First-principles data

When the 119Sn Mössbauer spectrum of BaSnF4 [P4/nmm] is calculated with r2SCAN+rVV10, the isomer shift against CaSnO3 or SnO2 (Sn) is 3.23 mm/s, the quadrupole splitting (Sn) is 2.15 mm/s, the field gradient Vzz (Sn) is -26.0 ×10²¹ V/m² and the field gradient's asymmetry (Sn) is 0.00.